{"compound": "Mo3N2", "space_group": "R-3m", "method": "r2SCAN", "magnetization M [μB per atom]": 0.0}